Simulation summary

rVV10 predicts that a two-dimensional crystal of LuOBr [No. 166] (1-layer slab) has a harmonic mean of the directional hole effective masses of 1.213 m0.
GGA-PBEsol gives LiCdPSe4 [I-4] a harmonic mean of the directional hole effective masses of 0.735 m0, a G_Hill of 8.05 GPa, an E_Hill of 21.56 GPa, a stiffness matrix element C11 of 32.19 GPa and a stiffness matrix element C12 of 13.83 GPa.
r²SCAN predicts that Ag4AlGa3S8 [No. 5] has a harmonic mean of the directional hole effective masses of 0.626 m0 and a formation energy referenced to the I-42d phases of AgGaS2 and AgAlS2 of 0.702 meV atom⁻¹.
r²SCAN predicts that AlGa4Sb3Se3 [No. 25] has a harmonic mean of the directional hole effective masses of 0.237 m0 and a formation energy referenced to the Pmm2 phases of Al5Sb3Se3 and Ga5Sb3Se3 of 28.44 meV atom⁻¹.
WC gives Ba2AlGa3O8 [No. 143] (remark: doubtful) a harmonic mean of the directional hole effective masses of 2.196 m0.
MS-PBEl predicts that Pb5CdS6 [No. 164] has a harmonic mean of the directional hole effective masses of 0.224 m0.
r²SCAN predicts that AgAlSe2 [No. 33] has a harmonic mean of the directional hole effective masses of 0.556 m0.
rev-vdW-DF2 gives CdCl2 [No. 166] (remark: doubtful) a harmonic mean of the directional hole effective masses of 1.282 m0.
GGA-PBEsol gives La3AgO6 [No. 10] a harmonic mean of the directional hole effective masses of 2.163 m0, a G_Hill of 45.70 GPa, an E_Hill of 121.8 GPa, an isotropic Poisson ratio (VRH) of 0.332 and a longitudinal wave velocity of the polycrystalline aggregate of 5.161 km s⁻¹.
HSE gives Mg4HgPbSe4Te2 [Cm] a harmonic mean of the directional hole effective masses of 1.059 m0.
GGA-PBEsol predicts that AgAl2In3Se8 [No. 81] has a harmonic mean of the directional hole effective masses of 0.869 m0, a G_Hill of 16.60 GPa, an E_Hill of 42.78 GPa, a maximum zone-centre vibrational frequency of the computational cell of 383.2 cm-1, a formation energy referenced to the P-42m phases of AgIn5Se8 and AgAl5Se8 of -3.658 meV atom⁻¹ and an isotropic Poisson ratio (VRH) of 0.288.
r²SCAN gives AgAlTeSe [No. 24] a harmonic mean of the directional hole effective masses of 0.500 m0 and a formation energy referenced to the I-42d phases of AgAlTe2 and AgAlSe2 of 14.98 meV atom⁻¹.
GGA-PBEsol gives Cs2InCrI2Cl4 [I4/mmm] a harmonic mean of the directional hole effective masses of 0.242 m0, a maximum zone-centre vibrational frequency of the computational cell of 279.9 cm-1 and a max. atomic spin moment m_s of 2.822 μB.
HSE06+D3 gives Si2OSe3 [No. 12] a harmonic mean of the directional hole effective masses of 1.794 m0.
r²SCAN predicts that Pb6Te3Se2S [Pmm2] (remark: doubtful) has a harmonic mean of the directional hole effective masses of 0.125 m0.
r²SCAN gives Mg2Ge3O8 [No. 12] a harmonic mean of the directional hole effective masses of 2.686 m0.
GLLB-SC predicts that PH4Br [No. 129] has a harmonic mean of the directional hole effective masses of 2.679 m0.
r2SCAN+SOC predicts that CdInAsS [No. 160] has a harmonic mean of the directional hole effective masses of 0.100 m0.
GGA-PBEsol gives Sr2Ca2S3O [Imm2] a harmonic mean of the directional hole effective masses of 0.775 m0 and a maximum zone-centre vibrational frequency of the computational cell of 317.1 cm-1.
r²SCAN gives Tl3OAt [No. 194] a harmonic mean of the directional hole effective masses of 0.404 m0.
r²SCAN gives RbKSrCr2O8 [No. 160] (remark: doubtful) a harmonic mean of the directional hole effective masses of 2.782 m0.
r2SCAN+D4 predicts that Ga2TeSe4 [C2/m] has a harmonic mean of the directional hole effective masses of 0.521 m0.
GGA-PBEsol gives Li6Ba4TaNbN8 [No. 5] a harmonic mean of the directional hole effective masses of 1.779 m0 and a formation energy referenced to the C2/c phases of Li3Ba2TaN4 and Li3Ba2NbN4 of 0.015 meV atom⁻¹.
BLYP+U gives Mn2SeSO8 [No. 38] a harmonic mean of the directional hole effective masses of 1.204 m0 and a max. atomic spin moment m_s of 4.653 μB.